DFT results

Sr2CoTaO6 (#225), Vac_Co center, under the most favorable growth conditions for the defect / r²SCAN with HSE06 band edges (remark: further charges may be stable) / defect formation energy at mid-gap 3.53 eV
Ca2MgAs2 (#36), Vac_As center, 4a (0, 0.18, 0.75), allowed μi giving the lowest defect ΔHf / r²SCAN+rVV10 with HSE06 band edges / defect formation energy at mid-gap 0.87 eV
β-In2S3, Cl_S center, 16h site at (0, 0.01, 0.08), under the most favorable growth conditions for the defect / r²SCAN with HSE06 band edges (remark: further charges may be stable) / defect formation energy at mid-gap -0.70 eV
BaBiSbO6 (P-31c), O vacancy, in equilibrium with the phases into which the crystal would decompose / r²SCAN with HSE06 band edges (remark: further charges may be stable) / defect formation energy at mid-gap 1.64 eV